Simulation summary

Crystal & Space group & Case & Functional & Remark & G$_{bal}$/G$_{bal}$,clean along the same crystal direction \\
\hline
TaP & I4$_{1}$md & freestanding 0.57 nm (001) film, 4 atomic layers thick, inequivalent surfaces, Ta-terminated top covered by an ordered oxygen overlayer at 9 atoms nm⁻², T = 300 K, current ∥ the less conductive in-plane ⟨100⟩ axis & RPBE on rescaled r2SCAN geometries & not checked against measurements; for the clean film: functionals differ widely on its moments & 0.578 \\